Simulation summary

- FeSi2 [P4/mmm, No. 123], anti-site disordering, Bragg–Williams S = 0.74 (1 perfect order, 0 complete disorder), ferromagnetic initial moments, no thermal vibrations, orientationally averaged: PBEsol + Kubo-Greenwood (remark: not checked against measurements; the true value may be far higher, owing to localization; the host has few or slow carriers, so it may be off severalfold; not fully relaxed) spin-resolved residual resistivity for spin aligned with the starting magnetization 620 μΩ·cm, single-spin-channel residual resistivity ρ0 (spin antiparallel to the initial magnetisation) 760 μΩ·cm